DFT results

amorphous SiO2 with 4.1 OH per nm², HfCl4 adsorbed on a full inhibitor layer of butyltrihydroxysilane (bound by Si(nBu)(OH)3 + H* → SiC4H11O2* + H2O; 2.8 per nm²), 1.45 nm² cell
functional: transition-state theory on ωB97M-V//r2SCAN+rVV10
remark: not checked against measurements; one patch of a glass that a learned potential made; the slab has a lower form; with estimated vibrations
Arrhenius activation energy of molecular desorption at 250 °C: 1.84 eV
log10[k$_{des}$,mol (s⁻¹)] at 150 °C: -4.5
log10[k$_{des}$,mol (s⁻¹)] at 250 °C: -0.3
log10[k$_{des}$,mol (s⁻¹)] at 350 °C: 2.5